Simulation summary

formula; case; functional; remark; adsorption energy of the intact molecule, negative when bound [eV]
OH-terminated amorphous SiO2 (4.1 OH nm⁻²); "(cyclopentadienyl)tris(dimethylamido)hafnium adsorbed on a full inhibitor layer of butyl(dimethylamino)dimethylsilane (bound by SiMe2(nBu)(NMe2) + H* → SiC6H15* + C2H7N; 2.1 per nm²), 1.45 nm² cell"; ωB97M-V//r2SCAN+rVV10; "not checked against measurements; one patch of a glass that a learned potential made; the slab has a lower form"; -0.92